Calculated properties

According to r²SCAN-D4/SMD//B3LYP-D4, the aqueous cleavage of the Si-O bond of Si(CH3)3-OSi(OH)3 (a cluster model of a silylated oxide or low-k film) by acid hydrolysis with H3O⁺ (3 further explicit waters, etchant at 1 mol/L, direct path with no adduct) (remark: this method missed its lab check; probably too high, as the hydronium must stay beside the bond) has a reactant-complex free energy at 25 °C, referenced to the free reactants of 18.8 kJ/mol, a Gibbs energy of the transition state relative to the separated reactants (Si-O forms, Si-O breaks and H transfer, 25 °C) of 97.8 kJ/mol and a Gibbs free energy of the product complex relative to the separated reactants at 25 °C of 38.0 kJ/mol. According to ωB97M-V/C-PCM//B3LYP-D4, the oxidation of the Si-Si bond in the silicon cluster model SiH2(OH)-SiH3 by H2O2 in aqueous solution (3 more waters included explicitly, 1 mol dm⁻³ etchant, oxidation proceeds stepwise) (remark: this method missed its lab check) has a reactant-complex free energy at 25 °C, referenced to the free reactants of 23.4 kJ/mol, a ΔG‡(TS1) relative to separated reactants (Si–O formation + 2 H transfers, 25 °C) of 81.2 kJ/mol, a Gibbs free energy of the first intermediate (adduct) relative to the separated reactants at 25 °C of 78.0 kJ/mol, a G_rel of the 2nd TS (2 H transfers, T = 25 °C, zero at isolated reactants) of 80.8 kJ/mol, a Gibbs free energy change from the separated reactants to the second intermediate, an adduct, at 25 °C of 32.7 kJ/mol and a Gibbs energy of the third transition state relative to the separated reactants (Si-O forms, Si-Si breaks, O-O breaks and H transfer, 25 °C) of 86.1 kJ/mol.